Computed values

formula; space group; system; theory; remark; result
B20 MnSi; P213; (001) surface, 4.5 Å film; PBEsol; -; "density of states within about 0.2 eV of the Fermi level 0.644 states/eV per atom; spin polarisation near the Fermi level -25.53 %; largest spin moment on one atom 2.739 μB"
Hf2CSi; P6_3/mmc, #194; (11-20) surface, film 6.5 angstroms in thickness; PBEsol; doubtful; density of states within about 0.2 eV of the Fermi level 0.582 states/eV per atom
LaYS3; P21/m; (110) surface, 10.6 Å film; r2SCAN+SOC; -; electron affinity 4.25 eV
Mg2Zn2SnHg3Te8; C2, #5; -; PBEsol; -; "density of states within about 0.4 eV of the Fermi level 0.115 states/eV per atom; energy of mixing from MgZnHg2Te4 and MgZnSn2Te4 in the I-42m structure 9.234 meV/atom"
ordered In0.5Al0.5Bi; I-42d, #122; -; LAK; doubtful: it includes the strain energy of another functional's geometry; energy of formation -0.02 eV/atom
TiAu2Zn2; Cmcm, #63; (001) surface, film 4.3 angstroms in thickness; rev-vdW-DF2; doubtful: it includes the strain energy of another functional's geometry; surface energy 1.20 J/m2
hexagonal perovskite Ba5Ta4O15; -; Ge_O defect (site 3 of 3), 1 out of 15; r2SCAN; -; "lattice constant a 6.002 Å; lattice constant c 12.25 Å; mean distance from the doped site to its nearest neighbour 2.565 Å; change in volume per atom 7.757 %"
MnNi2Ga3; P4/mmm, #123; (110) surface, film 5.8 angstroms in thickness; PBEsol+DMFT; -; "largest lasting moment of a d shell in the paramagnet 3.650 μB; largest instantaneous moment of a d shell 3.770 μB"
Rb3IrO4; I4/mmm, #139; Pt_Ir defect, 1 out of 4; vdW-DF2; doubtful: the cells may be in different spin or electronic states, so their differences needn't come from the stated change; net spin moment of the cell 3 μB
ordered Ag2Te0.5Se2.5; I4/m, #87; -; LDA (VWN); -; density of states within about 0.4 eV of the Fermi level 0.484 states/eV per atom
Sr2TaN3; C2/c, #15; (001) surface, film 18.7 angstroms in thickness; r2SCAN+SOC; doubtful: it includes the strain energy of another functional's geometry; surface energy 0.98 J/m2
Ba5Mg4Ga; P4/mmm, #123; (101) surface, film 8.1 angstroms in thickness; PBEsol; -; surface energy 0.50 J/m2
La2MoO6; I4_1/acd, #142; Fe_Mo defect, 1 out of 4; r2SCAN; -; "net spin moment of the cell 2.001 μB; largest spin moment on one atom 1.405 μB"
InPS2Se2; P1; Zn substituting for In, 1 in 6; r2SCAN; -; substitution energy 1.06 eV
MnNiF6; R-3, #148; -; r2SCAN; -; largest spin moment on one atom 2.651 μB
ordered Ta0.8Nb0.2C; I4/m, #87; (001) surface, film 6.7 angstroms in thickness; r2SCAN+SOC; doubtful: it includes the strain energy of another functional's geometry; surface energy 1.62 J/m2
YbCd2Sb2; P-3m1; -; r2SCANh; 4f levels left out; "calculated widest gap near the Fermi level 0.909 eV; calculated gap between filled and empty levels 0.909 eV"
ordered Ge0.6Si0.4; C2/c, #15; neutral V_Ge defect (site 3 of 3), in the germanium-rich limit, using a cell of 50 atoms; r2SCAN+SOC; doubtful: it includes the strain energy of another functional's geometry; defect formation energy 3.59 eV
RaSrCdSb2; Cmc2_1, #36; (010) surface, film 9.4 angstroms in thickness; r2SCAN; -; calculated band gap 0.69 eV
SrMg2Pt; R3m, #160; (11-20) surface, film 11.5 angstroms in thickness; HSE06; doubtful; density of states within about 0.2 eV of the Fermi level 0.395 states/eV per atom
CaCu2In; Pmma, #51; (001) surface, film 7.2 angstroms in thickness; PBEsol; -; work function 3.74 eV
InGaSTe; R3m, #160; nanosheet, number of layers: 3; HISS; doubtful; electron affinity 5.26 eV
LaAlB2O6; R-3, #148; Ca_La defect, 1 out of 4; r2SCAN; -; "net spin moment of the cell 1 μB; largest spin moment on one atom 0.049 μB"
GaGe2Sb; I-42d; neutral Sb vacancy, 32-atom cell; r2SCAN; -; "mean outward shift of the defect site's first shell of neighbours -0.064 Å; largest shift of a host atom 0.094 Å"